DFT results

r2SCAN gives the Zr2CO(0 0 1) surface (C2/c, #15) a surface energy of 1.7 J/m².
optB86b-vdW gives 3R-Nb2CS2 a formation energy of -1.0 eV per atom.